UV3O10 (P-1)
functional: r²SCAN+U
effective mass of electrons at an angle of 8° to [101]: 2.7 m0
effective mass of electrons at an angle of 25° to [10−1]: 8.6 m0
electron effective mass at 23° from the normal to the ac plane: 12 m0

Cl<sub>8</sub>InPuSn<sub>2</sub> (P-1)
functional: r²SCAN+rVV10
effective mass of electrons at an angle of 2° to [1−10]: 6.4 m0
effective mass of electrons at an angle of 9° to [110]: 33 m0

KSe<sub>4</sub>Tl<sub>2</sub>U (P2/m)
functional: r²SCAN+rVV10
electron effective mass along b: 3.1 m0
conduction-band effective mass at 3° from the normal to the (001) plane: 27 m0
electron mass 3° off the a-axis: 41 m0

AgF<sub>6</sub>MgNi (C2/c)
functional: r²SCAN+U
effective mass of electrons at an angle of 27° to [101]: 1.4 m0
effective mass of electrons at an angle of 6° to [10−1]: 4.4 m0
electron effective mass along b: 20 m0

BaNbO2N (P4/mmm)
functional: DFT (r2SCAN)
in-plane (ab) electron effective mass: 0.33 m0
electron effective mass along c: 5.3 m0

BaBiF<sub>7</sub>Zn (P2<sub>1</sub>/c)
functional: DFT (r2SCAN)
electron mass 3° off the a-axis: 1.3 m0
electron effective mass along b: 2.7 m0
conduction-band effective mass at 3° from the normal to the (001) plane: 7.0 m0

InPaSe<sub>3</sub> (Cmcm)
functional: r²SCAN+rVV10
electron effective mass along the a axis: 6.5 m0
electron effective mass along b: 13 m0
electron effective mass along c: 48 m0

C10H9N3O4 (P-1)
functional: r²SCAN+rVV10
electron mass 4° off the a-axis: 2.4 m0
effective electron mass along a direction 7° from [010]: 19 m0

CoO<sub>9</sub>Sr<sub>3</sub>Ti<sub>2</sub> (P-3m1)
functional: r²SCAN+U
in-plane (ab) electron effective mass: 3.6 m0
electron effective mass along c: 4.0 m0

KO<sub>7</sub>P<sub>2</sub>Y (P2<sub>1</sub>/c)
functional: DFT (r2SCAN)
effective mass of electrons at an angle of 15° to [10−1]: 0.54 m0
electron effective mass along b: 0.56 m0
effective mass of electrons at an angle of 7° to [101]: 0.61 m0

AlO<sub>4</sub>Ru (P2<sub>1</sub>/c)
functional: DFT (r2SCAN)
electron effective mass along b: 2.6 m0
electron effective mass m<sub>e</sub>* at 3° from c: 2.6 m0
effective electron mass at 3° to the a* axis: 6.5 m0

RbNa2AsS4 (I-42m)
functional: r²SCAN+rVV10
in-plane (ab) electron effective mass: 0.90 m0
electron effective mass along c: 0.66 m0

ordered Rb<sub>0.5</sub>Na<sub>0.5</sub>VO<sub>3</sub> (C2/c)
functional: DFT (r2SCAN)
conduction-band effective mass at 3° from the normal to the (001) plane: 6.6 m0
electron effective mass along b: 10 m0
electron mass 3° off the a-axis: 28 m0

Bi<sub>3</sub>Br<sub>4</sub>LaO<sub>4</sub> (Amm2)
functional: r²SCAN+rVV10
electron effective mass along b: 0.28 m0
electron effective mass along the a axis: 0.28 m0
electron effective mass along c: 0.52 m0

Al2AsP (I-42d)
functional: DFT (r2SCAN)
in-plane (ab) electron effective mass: 0.33 m0
electron effective mass along c: 0.35 m0

CuPt-ordered GaAs<sub>0.5</sub>P<sub>0.5</sub>
functional: DFT (r2SCAN)
in-plane (ab) electron effective mass: 0.15 m0
electron effective mass along c: 0.27 m0

ordered LiInTe<sub>0.5</sub>Se<sub>1.5</sub> (C2)
functional: r²SCAN+rVV10
effective mass of electrons at an angle of 11° to [10−1]: 0.24 m0
electron effective mass along b: 0.25 m0
conduction-band effective mass at 30° from the normal to the (001) plane: 0.28 m0

CsF<sub>4</sub>Sc (Pmmn)
functional: DFT (r2SCAN)
electron effective mass along b: 1.6 m0
electron effective mass along the a axis: 1.6 m0

Ba4As2BrCl (P2/m)
functional: r²SCAN+rVV10
conduction-band effective mass at 2° from the normal to the (001) plane: 0.45 m0
electron effective mass along b: 0.47 m0
electron mass 2° off the a-axis: 0.48 m0

Hg2AsCl2 (C2/m)
functional: r²SCAN+rVV10
effective electron mass at 13° to the a* axis: 0.28 m0
electron effective mass along b: 0.30 m0
electron effective mass m<sub>e</sub>* at 13° from c: 0.36 m0

C<sub>12</sub>H<sub>8</sub>Ag<sub>3</sub>N<sub>3</sub>O<sub>7</sub> (P-1)
functional: r²SCAN+rVV10
electron effective mass m<sub>e</sub>* at 10° from c: 2.2 m0
effective electron mass at 11° to the a* axis: 4.8 m0
electron effective mass at 11° from the normal to the ac plane: 17 m0

H<sub>8</sub>P<sub>4</sub>Si (P2<sub>1</sub>/c)
functional: r²SCAN+rVV10
electron effective mass along b: 1.1 m0
effective mass of electrons at an angle of 19° to [101]: 1.3 m0
effective mass of electrons at an angle of 13° to [10−1]: 3.1 m0

Fr<sub>2</sub>RbTaTe<sub>4</sub> (I-42m)
functional: r²SCAN+rVV10
in-plane (ab) electron effective mass: 0.86 m0
electron effective mass along c: 0.94 m0

RbMnRuCl6 (P312)
functional: r²SCAN+U+rVV10
in-plane (ab) electron effective mass: 3.8 m0
electron effective mass along c: 39 m0